Relaxed structures from a DFT study of an O vacancy near the interface of amorphous SiO2 on monolayer MoS2

They can include metastable forms and reference structures, such as a clean host or a free molecule. Learned potentials proposed many of the starting structures, and made any amorphous part.

A periodic cell (H16Mo32O171S64Si82), relaxed in HSE06+D3(BJ):
365
Lattice="12.6898 10.9897 0 -12.6898 10.9897 0 0 0 22.2049" pbc="T T T"
S -0.8 2.832 1.535
S 2.369 2.838 1.538
S -5.562 5.57 1.547
S -2.383 5.577 1.541
S 0.788 5.585 1.538
S 3.956 5.576 1.541
S -7.149 8.325 1.545
S -3.971 8.332 1.538
S -0.809 8.324 1.545
S 5.545 8.328 1.54
S 8.723 8.338 1.544
S -11.908 11.072 1.547
S -8.739 11.077 1.541
S -5.566 11.076 1.537
S -2.388 11.07 1.534
S 0.783 11.077 1.544
S 3.953 11.08 1.542
S 7.127 11.077 1.542
S 10.303 11.069 1.542
S -7.145 13.823 1.539
S -3.971 13.818 1.537
S -0.799 13.824 1.537
S 2.37 13.83 1.544
S 5.545 13.823 1.545
S 8.718 13.817 1.541
S -5.56 16.56 1.544
S -2.38 16.57 1.544
S 0.788 16.576 1.548
S 2.378 8.33 1.568
S 3.955 16.566 1.551
S -0.808 19.315 1.554
S 2.379 19.316 1.581
Mo 0.786 1.918 3.076
Mo -3.968 4.658 3.078
Mo -0.799 4.668 3.071
Mo 2.371 4.665 3.08
Mo -5.551 7.409 3.071
Mo -2.392 7.41 3.077
Mo 0.779 7.411 3.082
Mo 3.962 7.403 3.08
Mo 7.14 7.409 3.068
Mo -10.32 10.17 3.09
Mo -7.15 10.165 3.078
Mo -3.98 10.155 3.071
Mo -0.804 10.157 3.078
Mo 2.37 10.169 3.086
Mo 5.54 10.165 3.078
Mo 8.711 10.157 3.08
Mo -8.733 12.911 3.073
Mo -5.559 12.906 3.076
Mo -2.387 12.903 3.073
Mo 0.786 12.908 3.078
Mo 3.957 12.91 3.078
Mo 7.131 12.906 3.081
Mo 10.304 12.904 3.077
Mo -3.968 15.647 3.076
Mo -7.149 15.651 3.078
Mo -0.8 15.657 3.077
Mo 2.37 15.655 3.09
Mo 5.541 15.65 3.085
Mo -2.392 18.4 3.084
Mo 0.778 18.4 3.093
Mo 3.962 18.392 3.09
Mo -0.803 21.148 3.087
S -0.796 2.846 4.593
S 2.372 2.833 4.615
S -5.552 5.578 4.614
S -2.387 5.577 4.61
S 0.78 5.58 4.619
S 3.958 5.575 4.619
S -7.132 8.322 4.601
S -3.978 8.325 4.61
S -0.808 8.326 4.617
S 2.372 8.328 4.616
S 5.556 8.318 4.594
S 8.709 8.324 4.615
S -11.908 11.084 4.624
S -8.733 11.092 4.614
S -5.561 11.077 4.613
S -2.401 11.065 4.597
S 0.779 11.079 4.62
S 3.955 11.088 4.614
S 7.126 11.076 4.618
S 10.29 11.069 4.607
S -7.145 13.82 4.615
S -3.969 13.816 4.615
S -0.8 13.829 4.596
S 2.37 13.819 4.621
S 5.544 13.819 4.621
S 8.722 13.819 4.619
S -5.554 16.567 4.61
S -2.391 16.564 4.613
S 0.778 16.567 4.628
S 3.96 16.563 4.628
S -0.809 19.316 4.627
S 2.372 19.321 4.625
H 4.896 8.816 6.75
H -7.821 8.866 6.756
O -1.43 1.417 7.105
O -1.509 12.353 7.097
H -0.797 6.755 7.276
O 4.612 9.534 7.322
O -8.111 9.572 7.339
H -0.817 17.678 7.278
H -1.934 11.573 7.457
H 10.782 11.653 7.453
O -1.673 4.013 7.695
H -2.498 8.318 7.689
O 9.669 9.049 7.705
O -3.052 9.113 7.707
O -1.714 14.945 7.68
H -2.476 19.236 7.695
O -1.599 6.689 7.798
O -1.623 17.617 7.795
O 0.645 13.728 7.906
O 0.68 2.825 7.963
O 7.197 9.82 7.962
O -5.534 9.861 7.99
Si -0.982 13.549 8.033
Si -0.944 2.619 8.057
Si -7.071 10.114 8.441
Si 5.662 10.101 8.401
Si -1.826 5.314 8.649
O 5.312 11.665 8.605
Si -1.849 16.241 8.646
Si -4.309 9.087 8.718
Si 8.414 9.052 8.714
O -7.435 11.666 8.697
O 3.11 13.121 8.849
O -9.57 13.221 8.935
O -3.332 5.367 9.209
O -4.712 7.583 9.15
O 8.002 7.561 9.183
Si 1.557 13.312 9.191
O -3.349 16.308 9.23
Si 1.565 2.412 9.267
O 5.512 14.117 9.431
O -6.036 5.384 9.489
Si 4.584 12.808 9.464
O -7.136 14.107 9.513
O -6.068 16.394 9.544
O -1.278 2.258 9.618
Si -8.117 12.837 9.552
O -1.291 13.209 9.604
O 0.926 11.892 9.733
O 0.952 0.973 9.776
O -0.706 5.192 9.806
Si -4.64 6.123 9.8
O -7.201 9.323 9.838
O 5.528 9.356 9.821
O -0.693 16.103 9.764
Si -4.642 17.09 9.832
O -3.96 9.866 10.083
O 8.763 9.859 10.064
O 4.088 16.132 10.232
O 4.058 5.087 10.317
Si -7.136 15.485 10.344
Si 5.558 15.487 10.274
Si -0.529 1.083 10.45
O 1.281 3.522 10.434
O 1.671 6.101 10.415
O -1.493 10.74 10.419
O 11.226 10.755 10.389
Si -0.537 12.042 10.44
O 1.317 14.435 10.351
O 1.665 17.021 10.408
Si 0.579 4.953 10.743
O 3.785 7.61 10.662
Si 0.595 15.844 10.695
O 3.675 18.639 10.67
Si 3.153 6.2 11.041
Si -8.179 8.946 11.042
Si 4.574 8.936 11.027
Si -2.997 10.693 11.037
Si 9.722 10.703 11.008
O 4.456 12.454 11.034
Si 3.15 17.176 11.011
O 9.161 12.228 11.098
O -8.271 12.506 11.127
O -3.566 12.214 11.162
O -9.246 10.126 11.309
O 3.468 10.079 11.305
O -4.534 6.048 11.414
O -4.537 17.006 11.446
O -6.812 15.341 11.931
O 5.876 15.336 11.863
O -0.25 1.453 12.002
O -0.224 12.45 11.976
O -2.102 16.932 12.013
O -3.442 3.659 12.142
O -2.113 6.067 12.072
Si 3.775 11.457 12.095
Si -8.951 11.473 12.155
O 0.209 5.146 12.326
O 5.529 8.747 12.325
Si 8.676 13.143 12.341
O -3.491 14.61 12.254
O 0.213 15.973 12.28
Si -3.493 5.277 12.366
O -7.244 8.735 12.352
Si -4.053 13.101 12.425
O 7.057 13.155 12.376
Si -3.503 16.234 12.404
O -2.984 10.038 12.522
O 0.778 10.068 12.522
O 9.726 10.079 12.508
O -5.671 13.133 12.481
O 0.758 21.046 12.518
O 2.403 12.13 12.603
O 3.144 16.939 12.619
O 3.074 6.011 12.653
O -10.328 12.117 12.688
O -0.151 18.587 12.739
Si -11.855 11.638 12.891
Si 0.88 11.662 12.855
Si -0.774 17.108 12.907
Si -0.809 6.215 13.015
Si 6.103 14.269 13.046
O -0.244 7.729 13.051
Si -6.597 14.287 13.127
O -7.934 11.042 13.342
O 4.799 11.05 13.284
Si -6.918 9.793 13.539
Si 5.814 9.809 13.518
O -5.401 10.306 13.51
O 7.325 10.342 13.538
Si 0.707 19.739 13.46
Si 0.705 8.898 13.652
O -3.598 12.248 13.748
O 9.119 12.319 13.685
O 4.714 13.707 13.658
O 2.213 19.171 13.695
O 2.187 8.227 13.837
Si -3.843 10.63 13.774
Si 8.883 10.702 13.758
O -7.98 13.747 13.778
O -3.814 5.49 13.921
O -3.771 16.558 13.951
Si 2.794 17.689 14.005
Si 2.761 6.726 14.065
O 6.885 14.858 14.344
O 0.418 0.856 14.425
O 0.51 11.859 14.407
O -5.791 14.92 14.389
O -1.307 5.928 14.534
O -1.239 16.985 14.456
O 1.624 5.953 14.947
O 4.166 6.779 14.88
O -7.151 9.058 14.945
O 5.53 9.071 14.913
O 1.636 16.921 14.858
O 4.153 17.785 14.889
O 0.076 20.244 14.877
Si -2.827 5.938 15.107
O -3.347 9.945 15.13
O 9.4 10.082 15.14
O 2.859 14.741 15.137
Si -2.736 17.034 15.088
Si 4.1 13.746 15.16
O 2.851 3.786 15.278
Si -8.57 13.815 15.289
Si 0.392 10.552 15.39
O -3.465 7.352 15.549
O -3.325 18.468 15.525
O 3.623 12.288 15.645
Si 0.308 21.696 15.566
Si -7.864 7.917 15.829
Si 4.855 7.909 15.798
O -9.025 12.367 15.823
Si 6.77 14.585 15.936
Si 1.839 15.705 15.911
Si 1.833 4.767 16.034
Si -5.878 14.642 15.982
Si 9.266 8.915 16.242
O 5.201 14.309 16.212
O -2.811 4.899 16.339
Si -3.481 8.797 16.252
O 1.72 10.566 16.321
O -0.85 10.899 16.344
O -7.451 14.424 16.298
O 0.544 14.815 16.343
O -2.692 16.018 16.337
O -10.99 10.677 16.369
O -5.074 13.283 16.373
O 7.62 13.269 16.382
O 0.542 3.888 16.509
O 11.832 11.168 16.535
O -9.015 8.627 16.714
O 3.701 8.58 16.705
O -5.352 4.822 16.837
O 5.994 7.346 16.817
O -6.752 7.343 16.875
Si 2.728 11.708 16.854
O -5.232 15.829 16.878
O 7.863 9.144 17.045
Si -9.979 11.771 16.979
O -4.839 9.092 17.105
O -2.177 8.752 17.189
O -2.174 19.918 17.244
O -3.004 11.974 17.314
O 2.462 16.29 17.29
O 2.466 5.39 17.393
Si -3.737 15.805 17.549
Si -3.877 4.809 17.552
Si -1.469 11.634 17.639
O 9.645 12.053 17.561
O 1.934 12.917 17.563
O 1.892 1.963 17.707
Si -4.205 12.962 17.712
Si 0.643 13.894 17.697
Si 8.367 12.988 17.805
Si 0.639 2.985 17.879
Si -6.021 8.339 17.946
Si 6.712 8.35 17.888
O 3.679 10.974 17.93
Si 11.193 11.778 17.873
O -9.076 10.974 18.048
O -0.662 12.998 17.964
Si -8.843 9.375 18.141
Si 3.881 9.376 18.1
O -0.699 2.156 18.23
O -3.567 14.36 18.245
O -3.774 3.423 18.368
O -3.549 6.029 18.526
O -7.253 9.24 18.543
O 5.47 9.227 18.509
O -3.446 16.956 18.615
O -0.012 8.403 18.673
Si -1.532 8.97 18.655
H -5.715 11.633 18.724
H 6.766 11.657 18.673
O -0.014 19.463 18.686
Si -1.526 20.04 18.715
O -1.438 10.582 18.882
O -5.131 12.372 18.896
O 7.352 12.379 18.901
O 0.949 14.911 18.921
Si 2.067 16.105 18.866
Si 2.135 5.193 18.982
O 11.268 10.649 19.044
O 1.019 4.004 19.078
O -9.966 8.746 19.112
O 2.729 8.813 19.081
O -5.277 7.742 19.246
O 7.474 7.723 19.159
H 3.87 14.969 19.541
O 1.462 17.462 19.457
H 3.979 4.068 19.561
O 1.552 6.543 19.613
Si 1.324 8.138 19.573
Si 1.303 19.063 19.556
Si -3.808 7.158 19.651
O -2.574 8.222 19.658
Si -3.77 18.148 19.655
O -2.554 19.229 19.679
O 3.477 4.843 19.811
O 3.373 15.759 19.752
O 0.943 8.743 21.013
O 0.945 19.553 21.044
O -3.862 6.556 21.138
O -3.893 17.614 21.164
H -4.651 6.101 21.437
H -4.673 17.125 21.432
H 1.593 8.684 21.721
H 1.615 19.484 21.732
